{"formula": "Pt7Mn", "sg": "I4/mmm", "case": "+2.25% strain along the [001] axis, no transverse cell relaxation", "xc": "SOGGA11", "magnetic moment [Bohr magnetons per atom]": 0.00}
{"formula": "TiCuO3", "sg": "P-1", "xc": "hybrid DFT (HSE06)", "magnetic moment [Bohr magnetons per atom]": 0.00}
{"formula": "Pt3Pd3Cr2", "sg": "Fmmm", "case": "magnetic moments reversed on every other (001) plane", "xc": "DFT (PBEsol)", "magnetic moment [Bohr magnetons per atom]": 0.00}
{"formula": "Ni3As2O8", "sg": "P-1", "xc": "hybrid DFT (HSE06)", "remark": "doubtful: two programs disagree under PBEsol", "magnetic moment [Bohr magnetons per atom]": 0.31}
{"formula": "Cd3MnMg4S4Te4", "sg": "Cm", "xc": "TPSSh", "magnetic moment [Bohr magnetons per atom]": 0.31}
{"formula": "MnNi2InN", "sg": "P4/mmm", "xc": "vdW-DF2", "magnetic moment [Bohr magnetons per atom]": 0.44}
{"formula": "MnIr4", "sg": "C2/m", "case": "under an applied pressure of 8 GPa", "xc": "PBEsol+SOC", "magnetic moment [Bohr magnetons per atom]": 0.00}
{"formula": "Ir2UGe2", "sg": "I4/mmm", "xc": "HSEsol", "remark": "not the ground state", "magnetic moment [Bohr magnetons per atom]": 0.41}
{"formula": "BaSrTiRuO6", "sg": "F-43m", "case": "+4.5% uniaxial strain along [111]", "xc": "DFT (PBEsol)", "magnetic moment [Bohr magnetons per atom]": 0.20}
{"formula": "GaNi3Co4", "sg": "I4/mmm", "case": "-0.5% isotropic strain within the (001) plane", "xc": "DFT (r2SCAN)", "magnetic moment [Bohr magnetons per atom]": 1.09}
{"formula": "NiCo4RuTa4", "sg": "P4/mmm", "xc": "DFT (LDA)", "remark": "doubtful", "magnetic moment [Bohr magnetons per atom]": 0.11}
{"formula": "Tl3Pu", "sg": "Pm-3m", "case": "+4.5% isotropic strain within the (111) plane", "xc": "TM", "magnetic moment [Bohr magnetons per atom]": 0.00}